Simulation summary

W$_2$Mo$_2$Se$_3$Te$_5$ (P3m1)
functional: optB88-vdW
remark: doubtful
electron effective mass m*: 0.90 m₀

TiW$_2$Mo$_4$Al (R3m), ordering with R3m symmetry, 75% of pairs unlike
functional: PET-OMat-S (machine-learned potential)
G$_{VRH}$: 71.50 GPa
E$_{Hill}$: 193.3 GPa
largest normal-mode wavenumber at the simulation cell's Brillouin-zone center: 323.4 cm^-1
energy measured from that of the R$\bar{3}$m ordering with an unlike-pair fraction of 100%: 3.407 meV atom⁻¹
isotropic Poisson ratio (VRH): 0.352
longitudinal wave velocity of the polycrystalline aggregate: 5.354 km s⁻¹

Mg$_2$SnSe$_4$ (Fd$\bar{3}$m)
functional: HSE06 hybrid DFT
electron effective mass m*: 0.06 m₀

Mn3Fe3PtPd (P4mm), on the lattice of Mn3Fe3PtNi
functional: GGA-PBEsol
magnetization M: 0.65 μB per atom

AsS (P6$_3$/mmc)
functional: SCAN+rVV10
formation energy from the elements: 0.24 eV atom⁻¹
measured: AsS (realgar (α), P21/c): formation enthalpy = -36.4 kJ/mol, or -0.189 eV/atom (298 K)

Pb2HfNbO6 (P4/mmm), P4/mmm order with 67% unlike pairs
functional: GGA-PBEsol
volume per atom: 13.6 Å3/atom

SbAuF$_6$ (R$\bar{3}$), fixed RuAuF$_6$ cell
functional: HSE06 hybrid DFT
calculated minimum direct band gap: 1.929 eV

ScIn$_3$AlN$_5$ (Imm2), (001) in-plane biaxial strain of +3%
functional: HSE06 hybrid DFT
volume per atom: 14.3 Å3/atom